First-principles data

precursor complex in the gas-phase ligand metathesis of TiHI3 with AlH3 giving TiH2I2 and AlH2I, spin-zero state; ωB97X-D3(BJ); Mayer bond order of the additional H–Al bond between the two reactants: 0.57; total Hirshfeld charge of the reactant 1 fragment: -0.19 e